Computed values

Formula & Theory & Interfacial energy [J/m2] \\
\hline
IrSn2 on InGaAs2(001) & DFT (r2SCAN) & 0.89 \\
Ca/InAlAs₂(110) interface & DFT (r2SCAN) & -2.48 \\
WN on AlGaN2(000-1) & DFT (r2SCAN) & -0.79 \\
Lu₃Si₅/N-terminated diamond(001) interface & DFT (r2SCAN) & 1.89 \\